DFT results

rock-salt indium nitride (Fm-3m, cubic), (110) surface plane, film 6.6 angstroms in thickness by r2SCAN -> surface energy σ 1.75 J m⁻²
KFeSe2 (C2/c, monoclinic), (001) surface plane, film 10.4 angstroms in thickness by PET-OMat-S (machine-learned potential) (remark: not the ground state) -> surface energy σ 0.37 J m⁻²
Y2ScInN4 (C2/m, monoclinic), point defect Sn_In, site fraction 1/4 by PBEsol -> substitution energy E_sub 0.46 eV
In2GaAlAs4 (Cm), (010) surface, 8.4 Å film by LAK -> computed energy gap 1.58 eV
GaB2P3 (Cmc21), Si substituting for B (site 2 of 2), 25% Si by PBEsol+D3 -> computed highest occupied to lowest unoccupied eigenvalue gap 0.000 eV
SnGeSi6C8 (Cm, monoclinic) by LAK -> computed energy gap 1.56 eV
SrAuSi3 (I4mm, tetragonal), point defect Cd_Au, at a (001) biaxial strain of +0.75% (ordered structure's axes), site fraction 1/9 by r2SCAN -> density of states within about 0.4 eV of the Fermi energy 0.226 states/eV per atom
SnGeTeSe (Cm, monoclinic) by PBEsol -> formation enthalpy -0.25 eV per atom
TiRu2NbO8 (Cmmm, orthorhombic), point defect V_O× (next to 1 Nb, 1 Ru and 1 Ti), periodic cell with 24 atoms by PBEsol -> density of states within about 0.4 eV of the Fermi energy 0.524 states/eV per atom, spin polarization ratio near the Fermi energy -9.18 %, net spin magnetization integrated over the cell 4.028 μ_B, largest atomic spin magnetic moment 1.019 μ_B
HfTi3C2N2 (Pm, monoclinic), point defect Nb_Ti (site 3 of 3), site fraction 1/12 by r²SCAN+SOC (remark: doubtful: it includes the strain energy of another functional's geometry) -> substitution energy E_sub 1.06 eV
Na2LiCo3O6 (C2/m), (100) surface, 12.6 Å film by PBE -> ionization potential (IP) 3.11 eV
CuPt-ordered In0.5Ga0.5Sb, (11-20) surface plane, film 4.5 angstroms in thickness by LDA -> ionization potential (IP) 4.97 eV